amorphous BCN:H (48 at.% B, 8 at.% C, 39 at.% N and 5 at.% H, 3.013 g/cm3) by r2SCAN+rVV10 (remark: a learned potential made the glass; the glass is under strong stress) -> pressure 11.6 GPa
amorphous Si64N36 at 2.550 g/cm³ by r2SCAN+rVV10 (remark: a learned potential made the glass) -> pressure -2.6 GPa
amorphous SiC0.266 (2.414 g/cm3) by r2SCAN+rVV10 (remark: a learned potential made the glass) -> pressure -3.6 GPa
amorphous Si62H22B16 at 1.981 g/cm³ by r2SCAN+rVV10 (remark: a learned potential made the glass) -> pressure -1.8 GPa